First-principles data

## hexagonal Pb5HgS6 in P-6m2, No. 187
PET-OMat-S (machine-learned potential) results
remark: without LO-TO splitting
highest zone-center phonon: 242 cm-1

## rhombohedral ZrRuN2 in R-3m, No. 166, (0001) in-plane biaxial strain of +2%, no out-of-plane cell relaxation
PET-OMAD-S+D3(BJ) (machine-learned potential) results
remark: without LO-TO splitting
highest zone-center phonon: 581 cm-1

## CdAlInTe4 in I-4
PET-MAD-S 1.6 (machine-learned potential) results
remark: without LO-TO splitting
highest zone-center phonon: 317 cm-1

## trigonal ordered CdS0.5Te0.5 in P3m1, No. 156, under biaxial strain of +3% in the (0001) plane
r²SCAN results
remark: without LO-TO splitting
highest zone-center phonon: 250 cm-1

## cubic Ga3Zn in Pm-3m, No. 221, at the lattice parameters of Au3Zn
SevenNet-l3i5 (machine-learned potential) results
remark: without LO-TO splitting
highest zone-center phonon: 125 cm-1

## tetragonal ordered Mg0.25Zn0.75O in I-42m, No. 121, under biaxial strain of -1.5% in the (100) plane
PBE results
remark: without LO-TO splitting
highest zone-center phonon: 522 cm-1

## tetragonal NiCu2 in I4/mmm, No. 139, under biaxial strain of -0.8% in the (001) plane
PET-MAD-S 1.6 (machine-learned potential) results
remark: without LO-TO splitting
highest zone-center phonon: 255 cm-1

## In2SeS in R3m
PBE+D3(BJ) results
remark: without LO-TO splitting
highest zone-center phonon: 262 cm-1

## orthorhombic W3H8 in Cmmm, No. 65
PET-OMAD-S (machine-learned potential) results
remark: without LO-TO splitting
highest zone-center phonon: 2373 cm-1

## rhombohedral SnCdSSe in R3m, No. 160, at the lattice parameters of SnGeSSe
PET-OMAD-S (machine-learned potential) results
remark: without LO-TO splitting
highest zone-center phonon: 198 cm-1

## rhombohedral InAsNi2O6 in R3, No. 146
CHGNet 0.3.0 (machine-learned potential) results
remark: without LO-TO splitting
highest zone-center phonon: 594 cm-1

## cubic Na3Cd in Fm-3m, No. 225
PBEsol results
remark: without LO-TO splitting
highest zone-center phonon: 145 cm-1

## trigonal NbSi3C4 in P3m1, No. 156
PET-MAD-S 1.6 (machine-learned potential) results
remark: without LO-TO splitting
highest zone-center phonon: 847 cm-1

## TaNbC2 in P-6m2
PET-MAD-S 1.6 (machine-learned potential) results
remark: without LO-TO splitting
highest zone-center phonon: 695 cm-1

## tetragonal ordered Sn0.125Ge0.125Si0.75 in P-42m, No. 111
PBE results
remark: without LO-TO splitting
highest zone-center phonon: 457 cm-1

## cubic MgLa3 in Pm-3m, No. 221
PBEsol results
remark: without LO-TO splitting
highest zone-center phonon: 175 cm-1